Simulation summary

[r2SCAN+rVV10] bare Co(0001) surface, Cl atom (bonded to Mo, and to 3 Co of the surface) of intact adsorbed MoOCl4, 1.19 nm⁻² coverage (remark: at best metastable, as a reacted form is lower): internuclear distance of the chlorine-molybdenum bond = 2.66 Å, distance from Cl to the nearest surface Co atom = 2.37 Å, longest Cl–Co bond length to the surface = 2.55 Å, vertical position with respect to the top non-H surface atom prior to adsorption = 2.0 Å
[harmonic transition-state theory on RPBE//rev-vdW-DF2] reaction Mo(CH2CHCH2)Cp(CO)2* → Mo(CH2CHCH)Cp(CO)2* + H* on Mo(110) precovered with 9.1 CO per nm², surface cell area 1.75 nm² (remark: may be too fast, as any rise to the separated fragments isn't counted; the reactant is unbound in this method, so this means little): log10 of the rate constant of the forward reaction in s⁻¹ at 200 °C = 9.2, log10 of the rate constant of the forward reaction in s⁻¹ at 300 °C = 10.0, log10 of the rate constant of the forward reaction in s⁻¹ at 400 °C = 10.6
[r2SCAN+rVV10//rev-vdW-DF2] the reaction SiH3CH3* → SiH2CH3* + H* on Si-terminated PtSi(011) (axes b < a < c) precovered with 6.3 Cl per nm², 1.58 nm² cell (remark: not checked against measurements; the surface itself rearranges): reaction energy for separately adsorbed reactants and products = -0.19 eV
[HSE06+D3(BJ)//r2SCAN+rVV10] cluster of 4 Ta atoms on Si(111) with each top Si atom bonded to one CH₃, lowest-energy structure found, unreacted with the surface (remark: the same calculation in r2SCAN+rVV10 missed its lab check; includes a change of depth between the clusters; rests on an intact structure that is metastable against reacting with the surface): splitting energy into 2-atom + 2-atom adsorbed clusters = 6.48 eV
[DD-RSH-CAM] monoclinic arsenic(III) selenide (space group #14), substitutional Pd impurity at the As site, 4e site, 3-fold Se coordination, ⟨d⟩ = 2.42 Å (remark: less sure for a partly filled d or f shell; a charge may not be stable): (2−/−) CTL above the VBM = 1.80 eV, (2−/−) CTL below the CBM = 0.36 eV, (3−/2−) CTL above the VBM = 1.96 eV, (3−/2−) CTL below the CBM = 0.19 eV
[RPBE on rescaled r2SCAN geometries] rhodium aluminide (space group #221), interstitial S, P_H₂S = P_H₂ = 1 bar, solid solution only, compounds not considered (remark: not checked against measurements; the small cell strains the interstitial, raising its energy): common logarithm of the equilibrium S-to-host atom ratio in solid solution at 100 °C = -75.7, common logarithm of the equilibrium S-to-host atom ratio in solid solution at 400 °C = -42.9, common logarithm of the equilibrium S-to-host atom ratio in solid solution at 800 °C = -27.6
[PW6B95-D3(BJ)//ωB97X-D3(BJ)] gas-phase protolysis Hf(N(CH3)2)3Cp + CH3OH → Hf(N(CH3)2)3(CH3O) + CpH (remark: the same calculation in ωB97M-V missed its lab check on activation energies; part of the path wasn't followed, so the barrier may be higher): enthalpic barrier at 298 K from infinitely separated reactants along the singlet reaction path = 58.3 kJ mol⁻¹
[HSE06] H interstitial in amorphous In-Hf-Zn-O (In:Hf:Zn = 3:1:2) (remark: a learned potential made the glass; not checked against measurements; the RPA puts such levels lower in energy; some of its traps are shallow in r2SCAN, and may ionise in a larger cell): σ of ε(+1/-1) over sites = 0.21 eV, standard deviation among sites of the charge-state transition level (+1/-1), after any energetically downhill hop in either charge state = 0.19 eV
[r2SCAN+rVV10] a single Y adatom on monolayer MoTe2: d_min(adatom–Te) at the lowest-energy adsorption site = 2.96 Å, height h at the preferred adsorption site, above the top atom of the clean surface = 2.10 Å, Bader charge at the most stable site = 1.04 e, abs(μ_spin) on the adatom (Hirshfeld, lowest site) = 1.35 μB
[TASK] W on Hf's site near the interface of monoclinic HfO2(001) on amorphous SiO2, depth 1.1 Å into m-HfO₂ measured from interface 2, 7 O neighbours (remark: one site in one model; shallow levels aren't counted; includes a wider rearrangement of the stack): lowest-formation-energy charge state at the VBM of monoclinic HfO₂ = 2 e, stable charge state at EF = E_CBM of monoclinic HfO₂ = -3 e
[PBEsol] zinc cluster containing 3 atoms, supported on titanium(0001), lowest-energy structure found, unreacted with the surface (remark: the same calculation in r2SCAN+rVV10 missed its lab check; the program warned about an electronic state; the slab's magnetism may be an artefact): energy gain per atom on clustering of isolated adatoms (positive if clustering is favorable) = 0.06 eV, adatom detachment energy (one atom, final state an isolated adatom) = 0.12 eV, formation energy per atom relative to the bulk metal = -0.35 eV, binding energy per atom relative to free atoms (positive = bound) = 1.93 eV
[harmonic transition-state theory on rev-vdW-DF2] the reaction HfCp2Cl2* → HfCp2Cl* + Cl* on Hf/N-terminated HfN(100) (remark: this method missed its lab check on barriers; the saddle has no imaginary mode on a rigid slab): log10 of the rate constant of the forward reaction in s⁻¹ at 200 °C = 6.1, log10 of the rate constant of the forward reaction in s⁻¹ at 300 °C = 7.2, log10 of the rate constant of the forward reaction in s⁻¹ at 400 °C = 7.9, log10 kb (s⁻¹ per site, unit coverages) at 300 °C = -2.9, log₁₀ of the surface reaction probability per collision from the gas phase at 300 °C = 0.0
[r2SCAN ΔSCF on HSE06 geometries] a-HfO₂-coated a-InGa₃Zn₂O₈, O atom (bonded to 1 Zn at 2.06 Å and 3 Hf at 2.15 to 2.20 Å; 4.7 Å from the defect's centre; 2.6 Å into the amorphous HfO2 from the interface) at an O vacancy (charge +2; 5.8 Å into the amorphous HfO2 from the interface) in a stack (remark: atoms' shifts narrowly missed their lab check; one small model of the interface): O 1s binding energy shift relative to the average inside the defect-free amorphous HfO₂ = 0.98 eV
[r2SCAN] amorphous In-Zn oxide (In:Zn = 1:2), O atom (bonded to 2 In and 1 Zn; to 3 In and 2 Zn without the defect; 3.47 Å from the defect) at an O vacancy holding one H (charge +1; as H on metal; the missing O was bonded to 3 In and 2 Zn; nearest metals Zn at 1.9 Å, In at 2.1 Å, In at 2.5 Å, In at 2.7 Å and Zn at 2.7 Å) (remark: not checked against measurements; a learned potential made the glass; without the cell's charged background, about 0.2 eV higher per unit of positive charge; with the core hole its sign may differ): initial-state contribution to the O 1s binding energy shift from the average over O atoms in the defect-free film = -0.32 eV, ΔEB(O 1s, initial state) with respect to the same site in the defect-free cell = -0.27 eV
[HSE06+D3(BJ)] Mo on Al's site near the interface of amorphous Al2O3 on monolayer MoS2, 2.3 Å into the amorphous Al2O3 from interface 1, at a site bonded to 4 O, Fermi level at the VBM of monolayer MoS2, against bcc Mo and fcc Al (remark: one site in one model; includes a wider rearrangement of the stack; not converged with the cell's size; a hybrid's energy for a metal is a doubtful reference; not checked against measurements): formation energy (q = +3) = 1.68 eV, formation energy (q = +2) = 2.20 eV
[r2SCAN on HSE06 geometries] zircon (ZrSiO₄), interstitial H, charge 0, spin 1/2, about C1 symmetry, nucleus: O with 1 Si at 1.61 Å and 2 Zr at 2.16 to 2.19 Å, 2.16 Å from the atom with the most spin (remark: this charge is never the stable one; in a test radical the isotropic part was over 25% off the all-electron value): isotropic ¹⁷O hyperfine constant A_iso = 1.38 MHz, anisotropic ¹⁷O hyperfine coupling constant b (A∥ = a + 2b) = -1.63 MHz
[HSE06 on r2SCAN+rVV10 geometries] Hf-doped rocksalt ZnO with Hf on 2.08% of cation sites and charge-compensating cation vacancies on 2.08%, fully relaxed, single Zn₄₆HfO₄₈ SQS (remark: the same calculation in r2SCAN+rVV10 missed its lab check): total energy relative to the wurtzite structure = 219.6 meV per formula unit
[HSE06] ZrO₂:Ba,Ta (6.25 and 12.5 cat%, respectively) in the monoclinic P21/c phase, fully relaxed, single Zr₂₆Ta₄Ba₂O₆₄ SQS (remark: the monoclinic phase is strongly distorted): one third of the trace of the static dielectric tensor at fixed strain = 22.2, minimum principal value of the static relative permittivity tensor at fixed strain = 17.7, intermediate principal static dielectric constant at constant strain = 23.3, largest principal static dielectric constant at fixed strain = 25.7
[PBE0-D3(BJ)/SMD//B3LYP-D4] Si-Ge bond breaking by OH⁻(aq) in SiGe modeled as a Si(GeH₃)(OH)₂-GeH₃ cluster, no extra explicit H2O, [etchant] = 1 M, associative mechanism (remark: this method missed its lab check; in ωB97M-V/SMD it lies below a neighboring minimum, so is no barrier from that side; with so few waters the separated reactants lie too high, so the etchant seems too reactive): G(TS2) − G(separated reactants) for the Si–Ge bond-breaking step at 25 °C = -53.6 kJ mol⁻¹
[PW6B95-D3(BJ)//ωB97X-D3(BJ)] NiCl₂···CH₃CH₂OH precursor complex on the gas-phase protolysis pathway to Ni(CH₃CH₂O)Cl + HCl, on the triplet surface (remark: not checked against measurements): enthalpy relative to the separated reactants at 298 K = -94.1 kJ mol⁻¹
[PBEsol on r2SCAN geometries] trinickel silicide (space group #221), dissolved Cu, rich limits from the elemental reference phases or the onset of spontaneous vacancy formation, neglecting secondary compound phases (remark: not checked against measurements): equilibrium activation energy for diffusion by the interstitial mechanism, relative to its most stable site (Ni-rich limit) = 3.98 eV, equilibrium activation energy for diffusion by the interstitial mechanism, relative to its most stable site (Si-rich limit) = 4.68 eV
[ωB97M-V/C-PCM//B3LYP-D4] aqueous HF plus HCl cleavage of the Si-O bond at Si(OH)₂-O in the strained SiO₂ ring model Si(OH)₂O(SiH₂O), microsolvated by 3 additional H2O, c(preassociated etchant) = 1 mol/L, associative path (remark: this method missed its lab check; the change with temperature is unreliable): log10 of the Eyring rate constant per bond (s⁻¹) at 80 °C and 1 M preassociated etchant = 7.0
[LAK on r2SCAN geometries] amorphous InGaZnO_x (In/Ga/Zn molar ratio 1/3/6), O atom (bonded to 1 Ga and 3 Zn; 3.86 Å from the defect) at interstitial H (charge -1; as H on metal; nearest metals Zn at 1.6 Å, Zn at 1.8 Å, Ga at 2.5 Å, Zn at 3.1 Å and Zn at 3.3 Å) (remark: such values missed their lab check; a learned potential made the glass; usually not the lowest form at this charge): ¹⁷O quadrupolar coupling constant C_Q = -1.75 MHz
[transition-state theory on HSE06-D3(BJ)//r2SCAN+rVV10] hydroxylated monoclinic HfO₂(001) surface bearing 7.6 bridging OH per nm², reaction O-AlMe2* + H2O → O-AlMe(OH)* + CH4 (co-reactant's ligand exchange; following O-H* + AlMe3 → O-AlMe2* + CH4; the grafted Al is bonded to two O and one OH of the surface), 1.06 nm² supercell (remark: r2SCAN+rVV10 missed its lab check on barriers; the barrier may be largely the molecule's release from another site): log10 of the gas-surface reaction rate per available site (s⁻¹) at a reactant partial pressure of 1 Torr and 200 °C = 0.0, log10 of the gas-surface reaction rate per available site (s⁻¹) at a reactant partial pressure of 1 Torr and 300 °C = 0.3, log10 of the gas-surface reaction rate per available site (s⁻¹) at a reactant partial pressure of 1 Torr and 400 °C = 0.5, log10(k/s⁻¹) from the adsorbed state at 100 °C = -1.2, log10(k/s⁻¹) from the adsorbed state at 200 °C = 1.8, log10(k/s⁻¹) from the adsorbed state at 300 °C = 3.7
[r2SCAN+rVV10] a-SiO₂ at a surface coverage of 4.1 OH/nm², reaction O-H* + SiMe4 → O-SiMe3* + CH4 (first ligand exchange), 1.45 nm² supercell (remark: not checked against measurements; one patch of a glass that a learned potential made; the reference surface relaxed to a lower form): E_ads before reaction (negative = bound) = -0.62 eV, energy of the separated products relative to the separated reactants = -1.56 eV, ΔE_rxn (separated reactants → separated products, best site found) = -1.62 eV, reaction energy ΔEr before product desorption, referenced to the separated reactants = -1.79 eV, E_des of the gas-phase product = 0.23 eV
[r2SCAN] amorphous InGaZnO_x (In/Ga/Zn molar ratio 3/1/1), In atom (bonded to 5 O at 2.05 to 2.24 Å), defect-free, melt-quenched sample 7 (remark: such values missed their lab check, which had only other elements; a learned potential made the glass): ¹¹⁵In NMR quadrupolar coupling parameter C_Q = 281 MHz, ηQ = 0.85
[r2SCAN] Ti₂AlN (space group #194), substitutional Fe impurity at the N site: partial charge on iron from Bader analysis = -1.76 e, Fe magnetic moment = 0 μB, defect relaxation volume = 16.0 Å³, closest Fe-Ti contact = 2.20 Å
[HSE06 on r2SCAN geometries] InAlP2 (P-4m2) with Mg on 6.25% of the Al sites (6.8×10²⁰ cm⁻³), ordered alloy, periodic array of neutral dopants, at the undoped r2SCAN lattice, no spin-orbit coupling (remark: this method missed its lab check): computed bandgap shift of the undoped host with the same number of holes and a uniform compensating background = -0.005 eV, optical effective mass of the undoped host with the same number of holes in a jellium background = 0.621 m₀, unscreened plasma energy Ep of the host crystal with the same hole density compensated by jellium instead of dopant ions = 1.23 eV
[RPBE ΔSCF on r2SCAN+rVV10 geometries] bare TiN(100) surface, Si atom (bonded to 4 Br, and to N of the surface) of intact adsorbed SiBr4, 0.86 nm⁻² coverage (remark: its lab check passed, but had no case like this; partly dissociated, with a bond stretched by over 18%; at best metastable, as a reacted form is lower): Si 2p3/2 binding energy (referenced to the Fermi level, calibrated to one measured line) = 100.83 eV
[r2SCAN] interstitial H in amorphous In-Ga-O with an In/Ga atomic ratio of 2/1, mean over samples, EF = E_CBM, vs. ½H₂ (remark: a learned potential made the glass; the activation energy is too high, to judge by measurements): E_f + Em (lowest formation energy, long-range migration barrier), q = +1 = -0.08 eV
[r2SCAN] zirconium disilicide (space group #63), B trapped at a vacancy of Si, most stable of the nonequivalent Si vacancy sites (remark: not checked against measurements): base-10 logarithm of the number of vacancies per host atom needed to bind half of the boron atoms at 100 °C = -41.4, base-10 logarithm of the number of vacancies per host atom needed to bind half of the boron atoms at 400 °C = -23.2, base-10 logarithm of the number of vacancies per host atom needed to bind half of the boron atoms at 800 °C = -14.8
[r2SCAN+rVV10] polar orthorhombic (Pca21) Hf0.5Zr0.5O2 with Sr on 3.12% of the cation sites and Ta on 6.25% of the cation sites, stress-free, one quasi-random Zr15Hf14Ta2SrO64 cell, uniform polarization reversal with oxygen crossing the cation planes, through Pbcm: mean displacement of the anion sublattice relative to the cation sublattice = 0.693 Å, Z* of an anion averaged over its travel = -2.03 e